Calculated properties

We ran HSE06 on RaSb2O6 (space group P-31m, trigonal) (+1.5% (0001) biaxial strain) and found that its calculated VBM–CBM gap is 4.30 eV.